First-principles data

| Crystal | Symmetry | Case | Theory | Magnetization M [μ_B/atom] | experimental value |
|---|---|---|---|---|---|
| bcc Fe | #229 | - | DFT (LDA) | 2.19 | saturation moment per atom = 2.219 μB (bcc) |
| CrPO2S2 | Cmmm | - | DFT (LDA) | 0.52 | - |
| monoclinic SnVS₄ | #10 | +3% (100) biaxial strain | rVV10 | 0.13 | - |
| trigonal NbMnI₆ | #162 | - | DFT-PBE | 0.50 | - |
| orthorhombic MnCuCsF₅ | #74 | - | DFT-r2SCAN | 0.50 | - |
| BaVSe3 | P63/mmc | spins ferromagnetic | DFT-PBEsol | 0.15 | - |
| orthorhombic Pt₃CoHf₂Si₄ | #21 | - | r2SCAN+rVV10 | 0.12 | - |
| monoclinic FeCs₃O₃ | #14 | - | DFT-r2SCAN | 0.00 | - |
| MnFeP2 | Pmn21 | +6.75% shear strain between [001] and [100] | DFT-PBEsol | 0.22 | - |
| hexagonal VMoS₄ | #187 | +1% (0001) biaxial strain | rev-vdW-DF2 | 0.13 | - |
| trigonal ReVS₄ | #164 | under biaxial strain of +1.5% in the (0001) plane, other dimensions fixed | optB88-vdW | 0.11 | - |
| FeMoPSb | Pm | - | DFT-PBE | 0.26 | - |